Calculated properties

the aqueous cleavage of the Si-Si bond of SiH2-SiH2 in the ring SiH2(SiH2)3 (a cluster model of amorphous silicon) by HF, 3 further explicit waters, etchant at 1 mol/L, an alternative to the lowest path found, associative path | r2SCAN-D4/SMD//B3LYP-D4 (remark: this method missed its lab check) | ΔG‡(25 °C, largest rise from reactants or any earlier minimum): 84.2 kJ/mol